Computed values

formula, symmetry, system, theory, result, observed
YSc2Ga2N5, Immm, -, SevenNet-0 (machine-learned potential), frequency of the lowest Γ-point optical mode (negative values denote imaginary frequencies) -201.3 cm^-1, -
MoWS2Te2, P-6m2, (0001) plane strained biaxially by +0.75%, PBE+D3(BJ), frequency of the lowest Γ-point optical mode (negative values denote imaginary frequencies) 29.70 cm^-1, -
PtCo3Ge4, Pm, -, PET-OMat-S (machine-learned potential), frequency of the lowest Γ-point optical mode (negative values denote imaginary frequencies) 87.37 cm^-1, -
ordered Ga0.5Al0.5Bi, P3m1, -, PET-OMAD-S (machine-learned potential), frequency of the lowest Γ-point optical mode (negative values denote imaginary frequencies) 27.36 cm^-1, -
MnVO4, Cmmm, -, PET-OMat-S (machine-learned potential), frequency of the lowest Γ-point optical mode (negative values denote imaginary frequencies) 106.3 cm^-1, -
Na3Hg, Fm-3m, -, PET-OMat-S (machine-learned potential), frequency of the lowest Γ-point optical mode (negative values denote imaginary frequencies) 56.49 cm^-1, -
IrAl2, P4/mmm, +1% [110] uniaxial strain, GGA-PBEsol, frequency of the lowest Γ-point optical mode (negative values denote imaginary frequencies) 186.0 cm^-1, -
Ge2O3, Cmcm, -, DFT-LDA, frequency of the lowest Γ-point optical mode (negative values denote imaginary frequencies) 49.94 cm^-1, -
TaSi2C3, I-4m2, -, PET-OMat-S (machine-learned potential), frequency of the lowest Γ-point optical mode (negative values denote imaginary frequencies) 155.3 cm^-1, -
chalcopyrite cadmium silicon diarsenide, I-42d, -, r2SCAN meta-GGA, frequency of the lowest Γ-point optical mode (negative values denote imaginary frequencies) 51.14 cm^-1, -
Al2NP, P3m1, +2.4% [1-100] uniaxial strain, PET-OMAD-S (machine-learned potential), frequency of the lowest Γ-point optical mode (negative values denote imaginary frequencies) 144.6 cm^-1, -
ordered Mg0.5Zn0.5O, Pmc21, +3% [100] uniaxial strain, rigid-ion Morse (force field), frequency of the lowest Γ-point optical mode (negative values denote imaginary frequencies) 104.1 cm^-1, -
ordered Sc0.5In0.5N, P4/mmm, -, GGA-PBE, frequency of the lowest Γ-point optical mode (negative values denote imaginary frequencies) 145.9 cm^-1, -
Pd3ZnO4, Pm-3n, -, SevenNet-0 (machine-learned potential), frequency of the lowest Γ-point optical mode (negative values denote imaginary frequencies) -301.3 cm^-1, -
Ga2AlAs3, P3m1, (0001) plane strained biaxially by +3%, GGA-PBEsol, frequency of the lowest Γ-point optical mode (negative values denote imaginary frequencies) 54.54 cm^-1, -
cubic SrTiO3, Pm-3m, +0.8% biaxial strain in the (110) plane, PET-OMAD-S (machine-learned potential), frequency of the lowest Γ-point optical mode (negative values denote imaginary frequencies) -121.2 cm^-1, -
Zr3Ag, Pm-3m, "(001)-plane biaxial strain: -1.5%, cell clamped out of plane", EAM (force field), frequency of the lowest Γ-point optical mode (negative values denote imaginary frequencies) 124.8 cm^-1, -
ZrHf2N4, Pm, -, PET-OMat-S (machine-learned potential), frequency of the lowest Γ-point optical mode (negative values denote imaginary frequencies) 65.09 cm^-1, -
HgSiNP, P3m1, -0.75% [11-20] uniaxial strain, GGA-PBE, frequency of the lowest Γ-point optical mode (negative values denote imaginary frequencies) 62.03 cm^-1, -
MgCd2S2Se, P3m1, -0.8% biaxial strain in the (11-20) plane, MACE-MPA-0 (machine-learned potential), frequency of the lowest Γ-point optical mode (negative values denote imaginary frequencies) 28.64 cm^-1, -
dizirconium carbide, R-3m, -, PET-OMat-S (machine-learned potential), frequency of the lowest Γ-point optical mode (negative values denote imaginary frequencies) 168.6 cm^-1, -
ordered Ge0.5Si0.5O2, C2221, (010) plane strained biaxially by -1%, MACE-MPA-0 (machine-learned potential), frequency of the lowest Γ-point optical mode (negative values denote imaginary frequencies) 52.58 cm^-1, -
Cu2ZnZrS4, I-42m, -, PET-OMAD-S (machine-learned potential), frequency of the lowest Γ-point optical mode (negative values denote imaginary frequencies) 75.88 cm^-1, -
InAl11, Amm2, -, PET-OMat-S (machine-learned potential), frequency of the lowest Γ-point optical mode (negative values denote imaginary frequencies) 36.26 cm^-1, -
tungsten(IV) sulfide, P63/mmc, (0001) plane strained biaxially by +1.2%, PET-OMat-S+D3(BJ) (machine-learned potential), frequency of the lowest Γ-point optical mode (negative values denote imaginary frequencies) 22.75 cm^-1, -
ordered Ge0.75Si0.25, P3m1, -, DFT-LDA, frequency of the lowest Γ-point optical mode (negative values denote imaginary frequencies) 53.50 cm^-1, -
hexagonal lanthanum sesquioxide, P-3m1, -, r2SCAN+D4, frequency of the lowest Γ-point optical mode (negative values denote imaginary frequencies) 103.6 cm^-1; mean clamped-ion dielectric constant 4.462; long-wavelength refractive index n∞ averaged over polarisation directions 2.112; linear birefringence (e-ray index minus o-ray index) -0.026, "electronic permittivity = 4 (refractive index squared), refractive index = 2.03 (at 589 nm)"
Ba2LaNbO6, C2/m, "(001)-plane biaxial strain: -3.6%, cell clamped out of plane", r2SCAN meta-GGA, frequency of the lowest Γ-point optical mode (negative values denote imaginary frequencies) 93.24 cm^-1, -
orthorhombic nickel monosilicide, Pnma, "uniaxial ε_[001] = +2.4%, ε⊥ = 0", r2SCAN meta-GGA, frequency of the lowest Γ-point optical mode (negative values denote imaginary frequencies) 151.8 cm^-1, -
Na2VOsO6, R-3, -, CHGNet 0.3.0 (machine-learned potential), frequency of the lowest Γ-point optical mode (negative values denote imaginary frequencies) 30.85 cm^-1, -
tantalum(IV) selenide, -, two-dimensional structure, SevenNet-0 (machine-learned potential), frequency of the lowest Γ-point optical mode (negative values denote imaginary frequencies) 101.2 cm^-1, -
WSiGe, P3212, -, r2SCAN meta-GGA, frequency of the lowest Γ-point optical mode (negative values denote imaginary frequencies) 129.1 cm^-1, -